First-principles data

Crystal & Space group & Theory & Result \\
\hline
Ta6NbPt & Amm2 & DFT-r2SCAN & mean Bader charge (Ta) 0.23 e; mean Bader charge (Nb) 0.50 e; mean Bader charge (Pt) -1.89 e \\
Rb4Au2BiSb & Amm2 & r2SCAN+rVV10 & formation energy -0.5 eV per atom \\
Bi10Te3 & R-3m & r2SCAN+rVV10 & elastic constant (C11) 76.4 GPa; elastic constant (C12) 22.9 GPa; elastic constant (C13) 23.7 GPa; elastic constant (C33) 34.2 GPa; elastic constant (C44) 22.4 GPa; elastic constant (C14) 13.2 GPa \\
NaAuCl6 & C2/m & r2SCAN+rVV10 & electron effective mass 3.20 electron masses \\
La3Pd4Zn2 & C2/m & DFT-r2SCAN & shear modulus 15.0 GPa; Young's modulus 42.3 GPa; Poisson ratio 0.41; density 8.10 g/cm³; hydrostatic bulk modulus 69.8 GPa; universal anisotropy index 0.95 \\
LaTbNBr3 & C2/m & r2SCAN+rVV10 & electrons per atom (filled shells, N 2p) 4.0; band centre from the valence band top (filled shells, N 2p) -1.02 eV; electrons per atom (filled shells, Br 4p) 5.3; band centre from the valence band top (filled shells, Br 4p) -2.62 eV \\
Rb2PuCl5 & Pnma & r2SCAN+rVV10 & magnetisation 0.25 T \\
CoAlO3 & R-3 & r2SCAN+U & electrons per atom (filled shells, Co 3d) 7.2; band centre from the valence band top (filled shells, Co 3d) -1.78 eV; electrons per atom (filled shells, Al 3p) 0.6; band centre from the valence band top (filled shells, Al 3p) -4.32 eV; electrons per atom (filled shells, O 2p) 5.1; band centre from the valence band top (filled shells, O 2p) -3.18 eV \\
CeCd2MnO6 & P21/c & r2SCAN+U & volume 12 Å³ per atom \\
CdGeO3 perovskite & Pnma & r2SCAN with spin–orbit coupling & valence spin splitting 0.00 meV; valence spin splitting coefficient α 0.00 eV Å; conduction spin splitting 0.00 meV; conduction spin splitting coefficient α 0.00 eV Å \\
LaAg2Sn2 & P21/m & DFT-r2SCAN & permittivity at 633 nm (ε1) -0.48; permittivity at 633 nm (ε2) 20 \\
Ba4Au9Al13 & P-6m2 & DFT-r2SCAN & plasma frequency 3.65 eV; rms Fermi velocity 5.07 ×10⁵ m/s; resistivity times mean free path 19.8 ×10⁻¹⁶ Ω m²; lowest plasma frequency 2.48 eV; highest plasma frequency 5.26 eV; resistivity times mean free path along best axis 10.0 ×10⁻¹⁶ Ω m² \\